First-principles data

With DFT (r2SCAN), we obtain for Ta2Pt (Fmmm) a mean Bader basin volume (Ta) of 15.7 Å³ and a mean Bader basin volume (Pt) of 19.1 Å³.

With r²SCAN+rVV10, we obtain for Ba4TeS3 (Cmmm) a mean Bader basin volume (Ba) of 28.4 Å³, a mean Bader basin volume (Te) of 50.3 Å³ and a mean Bader basin volume (S) of 39.2 Å³.

With DFT (r2SCAN), we obtain for La6IrPd5 (Immm) a mean Bader basin volume (La) of 21.8 Å³, a mean Bader basin volume (Ir) of 29.1 Å³ and a mean Bader basin volume (Pd) of 26.5 Å³.

Calculations on CsRb3O2 (Pn-3m) with r²SCAN+rVV10 yield a mean Bader basin volume (Cs) of 34.2 Å³, a mean Bader basin volume (Rb) of 26.4 Å³ and a mean Bader basin volume (O) of 21.3 Å³.

With DFT (r2SCAN), we obtain for La5PdGa2 (Pbam) a mean Bader basin volume (La) of 27.2 Å³, a mean Bader basin volume (Pd) of 33.2 Å³ and a mean Bader basin volume (Ga) of 35.1 Å³.

With DFT (r2SCAN), we obtain for Ta2Ga3 (C2/m) a mean Bader basin volume (Ta) of 16.8 Å³ and a mean Bader basin volume (Ga) of 15.9 Å³.

Calculations on RaFe2(PO4)2 (P-1) with r²SCAN+U yield a mean Bader basin volume (Ra) of 28.1 Å³, a mean Bader basin volume (Fe) of 9.1 Å³, a mean Bader basin volume (P) of 2.8 Å³ and a mean Bader basin volume (O) of 14.4 Å³.

With DFT (r2SCAN), we obtain for EuRu(PO4)2 (C2/m) a mean Bader basin volume (Eu) of 17.2 Å³, a mean Bader basin volume (Ru) of 11.2 Å³, a mean Bader basin volume (P) of 2.8 Å³ and a mean Bader basin volume (O) of 14.4 Å³.

Calculations on BaIrSb2 (Cmcm) with r²SCAN+rVV10 yield a mean Bader basin volume (Ba) of 26.6 Å³, a mean Bader basin volume (Ir) of 24.9 Å³ and a mean Bader basin volume (Sb) of 28.3 Å³.

Calculations on Tl3Pr3HfS8 (R-3m) with r²SCAN+rVV10 yield a mean Bader basin volume (Tl) of 31.0 Å³, a mean Bader basin volume (Pr) of 19.9 Å³, a mean Bader basin volume (Hf) of 12.7 Å³ and a mean Bader basin volume (S) of 31.2 Å³.

Calculations on Sr2Pd3Ge5 (Ibam) with DFT (r2SCAN) yield a mean Bader basin volume (Sr) of 18.1 Å³, a mean Bader basin volume (Pd) of 21.2 Å³ and a mean Bader basin volume (Ge) of 19.8 Å³.

Calculations on BaYCoMnO5 (Cm) with r²SCAN+U yield a mean Bader basin volume (Ba) of 21.8 Å³, a mean Bader basin volume (Y) of 12.0 Å³, a mean Bader basin volume (Co) of 9.4 Å³, a mean Bader basin volume (Mn) of 9.2 Å³ and a mean Bader basin volume (O) of 12.6 Å³.

Calculations on CaTaO2N (P21/c) with DFT (r2SCAN) yield a mean Bader basin volume (Ca) of 11.6 Å³, a mean Bader basin volume (Ta) of 9.3 Å³, a mean Bader basin volume (O) of 12.7 Å³ and a mean Bader basin volume (N) of 14.6 Å³.

Calculations on MgPt6Sb (P4/mmm) with DFT (r2SCAN) yield a mean Bader basin volume (Mg) of 5.0 Å³, a mean Bader basin volume (Pt) of 17.8 Å³ and a mean Bader basin volume (Sb) of 14.5 Å³.

With DFT (r2SCAN), we obtain for MnPtSi (Pnma) a mean Bader basin volume (Mn) of 11.2 Å³, a mean Bader basin volume (Pt) of 21.1 Å³ and a mean Bader basin volume (Si) of 11.2 Å³.

Calculations on GaGeI3 (Cmcm) with r²SCAN+rVV10 yield a mean Bader basin volume (Ga) of 24.2 Å³, a mean Bader basin volume (Ge) of 19.2 Å³ and a mean Bader basin volume (I) of 41.6 Å³.

With DFT (r2SCAN), we obtain for BaPdCuAl (R3m) a mean Bader basin volume (Ba) of 30.0 Å³, a mean Bader basin volume (Pd) of 28.9 Å³, a mean Bader basin volume (Cu) of 21.5 Å³ and a mean Bader basin volume (Al) of 14.2 Å³.

Calculations on Li4Ba3Sn8 (C2/m) with DFT (r2SCAN) yield a mean Bader basin volume (Li) of 4.0 Å³, a mean Bader basin volume (Ba) of 29.9 Å³ and a mean Bader basin volume (Sn) of 40.3 Å³.

Calculations on Y8Ge3CTe4 (R-3m) with r²SCAN+rVV10 yield a mean Bader basin volume (Y) of 16.2 Å³, a mean Bader basin volume (Ge) of 34.5 Å³, a mean Bader basin volume (C) of 25.1 Å³ and a mean Bader basin volume (Te) of 39.8 Å³.

Calculations on Ag5Si2Te7 (C2) with r²SCAN+rVV10 yield a mean Bader basin volume (Ag) of 24.7 Å³, a mean Bader basin volume (Si) of 16.9 Å³ and a mean Bader basin volume (Te) of 37.2 Å³.

Calculations on IrB3 (P-6m2) with DFT (r2SCAN) yield a mean Bader basin volume (Ir) of 14.6 Å³ and a mean Bader basin volume (B) of 6.5 Å³.

With DFT (r2SCAN), we obtain for MgHfNiCu (F-43m) a mean Bader basin volume (Mg) of 5.4 Å³, a mean Bader basin volume (Hf) of 15.0 Å³, a mean Bader basin volume (Ni) of 20.7 Å³ and a mean Bader basin volume (Cu) of 19.6 Å³.

Calculations on Ni2TiSn (Fm-3m) with DFT (r2SCAN) yield a mean Bader basin volume (Ni) of 14.0 Å³, a mean Bader basin volume (Ti) of 10.0 Å³ and a mean Bader basin volume (Sn) of 17.8 Å³.

With DFT (r2SCAN), we obtain for CaAsP2 (P-1) a mean Bader basin volume (Ca) of 14.1 Å³, a mean Bader basin volume (As) of 26.6 Å³ and a mean Bader basin volume (P) of 22.3 Å³.